HSE06@PBE predicts that PbZrO2Se (P4/mmm, No. 123) (external pressure of 7.5 GPa) has a theoretical direct band gap of 1.302 eV.
HSE06@PBE gives GeSi2 (P-3m1, No. 164) (-2.4% [1-100] uniaxial strain) a theoretical energy gap of 0.8 eV.